DFT results

[PET-OMAD-S (machine-learned potential)] HfScZr6Sb4P4 (space group Cm, no. 8): arithmetic mean of the Voigt and Reuss shear moduli = 67.24 GPa, aggregate Young's modulus Y (VRH) = 168.4 GPa, highest Γ-point phonon frequency of the simulation cell = 379.9 cm^-1, enthalpy of mixing ΔH_mix from the P3m1 end members HfZr3Sb2P2 and ScZr3Sb2P2 = -3.143 meV atom⁻¹, Poisson's ratio νH in the Hill approximation = 0.252, vL (polycrystal) = 5.391 km/s
[HISS] FeTi2O5 (space group Cmcm), (001) surface, 5.0 Å film: total magnetic moment per atom = 0.50 μ_B/atom
[r2SCAN] TiMoGe4 (space group F222, no. 22): E_form = -0.21 eV atom⁻¹
[HSE06] SrN6 (space group Fddd) (remark: doubtful): E_form = -0.09 eV atom⁻¹; vs experimental value: formation enthalpy = 6.8 kJ/mol
[LDA] MnCr3Pt12 (space group Im-3m): DOS near EF (about ±0.4 eV) = 1.050 states/eV per atom, spin polarization P close to the Fermi level = 57.24 %, arithmetic mean of the Voigt and Reuss shear moduli = 113.2 GPa, aggregate Young's modulus Y (VRH) = 299.6 GPa, highest Γ-point phonon frequency of the simulation cell = 214.8 cm^-1, maximum site-projected spin moment = 3.626 Bohr magnetons
[PBEsol] Ru2CuAl3, (010)-oriented film, slab thickness ca. 12 Å, Miller indices {110} referred to the underlying cubic lattice: E_vac − EF = 4.83 eV
[r2SCAN] Ca2CoSn8 (space group P4/mmm, no. 123): DOS near EF (about ±0.4 eV) = 0.414 states/eV per atom
[PBEsol] LaCoBC (space group Cc): volume = 13.8 Å^3/atom